DFT (r2SCAN) gives ScN (space group Fm-3m, cubic) ((111)[11-2] shear loading, all other σ_ij = 0) a separation of the scandium–nitrogen neighbours most extended by the load when sheared to 0% strain of 2.249 Å, a separation of the scandium–nitrogen neighbours most extended by the load when sheared to 1.4% strain of 2.257 Å, a separation of the scandium–nitrogen neighbours most extended by the load when sheared to 3.5% strain of 2.269 Å and a separation of the scandium–nitrogen neighbours most extended by the load when sheared to 7% strain of 2.293 Å.